First-principles data

bare Mo(110), surface Mo atom (bonded to 10 Mo, and to C of the adsorbate; level with the adsorbate-free surface's top heavy atom; one of 2 alike) beside intact adsorbed PhSH, coverage 0.89 per nm² by r²SCAN+rVV10 (remark: at best metastable, as a reacted form is lower) → minimum Mo–Mo bond length 2.63 Å, longest Mo–Mo bond length 3.17 Å, Mo–C bond length to the adsorbate 2.48 Å